Ga(NH2)F2 [Pnma]
functional: r²SCAN
energy separation to the next conduction band at the CBM: 1.58 eV
smallest energy separation to the next band among states near the valence band maximum: 0.00 eV
hole effective mass in the lightest direction: 1.30 m_0
maximum eigenvalue of the hole effective-mass tensor: 8.78 m_0
depth of the highest opposite-spin valence state below the valence band maximum: 0.00 eV
energy separation between the highest and second-highest valence bands at the VBM k-point: 0.11 eV

orthorhombic AlLiMg2S4 [Pmn21, #31]
functional: r²SCAN
energy separation to the next conduction band at the CBM: 0.75 eV
smallest energy separation to the next band among states near the valence band maximum: 0.00 eV
hole effective mass in the lightest direction: 1.27 m_0
maximum eigenvalue of the hole effective-mass tensor: 3.52 m_0
depth of the highest opposite-spin valence state below the valence band maximum: 0.00 eV
energy separation between the highest and second-highest valence bands at the VBM k-point: 0.03 eV